First-principles data

Calculations on V_O + S near the interface of a-SiO2 on a-InGaZnO4 (depth in a-InGaZnO4 = 0.8 Å, relative to interface 1) with HSE06 (remark: one site in one model; a lower structure may be missing; includes a wider rearrangement of the stack; an unsure charge correction; not checked against measurements) yield a passivation reaction energy (negative if exothermic) exchanging atoms with orthorhombic S8 (Fermi level at mid-gap of amorphous InGaZnO4) of -0.18 eV and a ΔE for passivation by H2S with H2 released, negative if exothermic, EF at mid-gap of a-InGaZnO4 of 0.25 eV. With HISS, we obtain for V_O + S near the interface of a-Al2O3 on a-InGa3Zn2O8 (depth in a-Al2O3 = 0.7 Å, relative to interface 1) (remark: one site in one model; a lower structure may be missing; includes a wider rearrangement of the stack; an unsure charge correction; its depth differs with its charge; not checked against measurements) a passivation reaction energy (negative if exothermic) exchanging atoms with orthorhombic S8 (Fermi level at mid-gap of amorphous InGa3Zn2O8) of -0.36 eV and a ΔE for passivation by H2S with H2 released, negative if exothermic, EF at mid-gap of a-InGa3Zn2O8 of 0.14 eV. With HISS, we obtain for V_O + S near the interface of a-Al2O3 on a-In3GaZn2O8 (depth in a-In3GaZn2O8 = 0.4 Å, relative to interface 1) (remark: one site in one model; a lower structure may be missing; the passivant doesn't stay bonded at the defect; includes a wider rearrangement of the stack; an unsure charge correction; not checked against measurements) a passivation reaction energy (negative if exothermic) exchanging atoms with orthorhombic S8 (Fermi level at mid-gap of amorphous In3GaZn2O8) of -1.48 eV and a ΔE for passivation by H2S with H2 released, negative if exothermic, EF at mid-gap of a-In3GaZn2O8 of -0.99 eV. With r2SCAN, we obtain for the complex of a regular Si–Si bond and added S close to the Si(001)–SiO2 interface (structural model 2) (distance from interface 1 into the Si: 1.9 Å) (remark: one site in one model; the passivant doesn't stay bonded at the defect; the defect moves or rebonds away from this site; not checked against measurements) a passivation reaction energy (negative if exothermic) exchanging atoms with orthorhombic S8 (Fermi level at mid-gap of Si) of -0.49 eV and a passivation reaction energy (negative if exothermic) from H2S, releasing H2 (Fermi level at mid-gap of Si) of -0.21 eV. With r2SCAN, we obtain for V_O + S near the interface of a-Al2O3 on a-InGaZn4O7 (depth in a-Al2O3 = 0.2 Å, relative to interface 1) (remark: one site in one model; a nearby site is lower; a lower state of another sort isn't counted; a lower structure may be missing; not checked against measurements) a passivation reaction energy (negative if exothermic) exchanging atoms with orthorhombic S8 (Fermi level at mid-gap of amorphous InGaZn4O7) of 0.13 eV and a ΔE for passivation by H2S with H2 released, negative if exothermic, EF at mid-gap of a-InGaZn4O7 of 0.41 eV. With HSE06, we obtain for an O vacancy with added S near the interface of amorphous HfO2 on amorphous InGaZnO4 (0.8 Å into the amorphous InGaZnO4 from interface 1) (remark: one site in one model; a nearby site is lower; a lower state of another sort isn't counted; includes a wider rearrangement of the stack; a lower structure may be missing; the passivant doesn't stay bonded at the defect; not checked against measurements) a passivation reaction energy (negative if exothermic) exchanging atoms with orthorhombic S8 (Fermi level at mid-gap of amorphous InGaZnO4) of -1.62 eV and a ΔE for passivation by H2S with H2 released, negative if exothermic, EF at mid-gap of a-InGaZnO4 of -1.20 eV.